Computed values

compound  space group  theory  remark  enthalpy of mixing ΔH_mix from the I-4m2 end members ZrTiO4 and HfTiO4 [meV atom⁻¹]
ordered Hf0.25Zr0.25Ti0.5O2  C222  LDA  doubtful: the cell and its end members may not have kept one structure  0.699